Simulation summary

DFT (r2SCAN) run on CaNi3GeO8 in R-3m, (01-15) surface finished: surface energy = 0.79 J/m²